DFT results

WC gives tetragonal BaMo2O4 (space group No. 141) (constrained to the CaMo2O4 lattice) a net moment of 0.00 μB per atom.
PBEsol+SOC predicts that rhombohedral NiSc2SiO6 (space group No. 148) has a net moment of 0.20 μB per atom.
optB86b-vdW predicts that tetragonal Fe5Al4Si (space group No. 123) (-3% isotropic strain within the (110) plane) has a net moment of 0.21 μB per atom.
HISS gives tetragonal CdMnSn (space group No. 129) (remark: not the ground state) a net moment of 0.00 μB per atom.
DFT (PBEsol) gives trigonal Ta2Ti3CN4 (space group No. 156) a net moment of 0.09 μB per atom.
r²SCAN+rVV10 predicts that monoclinic copper trifluoride (CuF3) (space group No. 12) (-1.6% isotropic strain within the (001) plane) has a net moment of 0.50 μB per atom.
AM05 predicts that monoclinic Zr2CuPdAl2 (space group No. 12) (remark: doubtful: a missing or small moment may come from starting with too little spin, or none) has a net moment of 0.00 μB per atom.
vdW-DF-cx gives tetragonal MnFeSe2 (space group No. 115) a net moment of 0.75 μB per atom.
DFT (PBEsol) gives trigonal PbRe2O6 (space group No. 162) a net moment of 0.20 μB per atom.
DFT (PBEsol) predicts that Cr5Pt (space group Cmmm) (remark: doubtful) has a net moment of 0.51 μB per atom.
r2SCAN meta-GGA predicts that L12 VPd3 (+0.75% [111] uniaxial strain) (remark: not the ground state; doubtful) has a net moment of 0.35 μB per atom.
HSE06 hybrid DFT predicts that cubic manganese disulphide (MnS2) (space group No. 205) has a net moment of 0.33 μB per atom.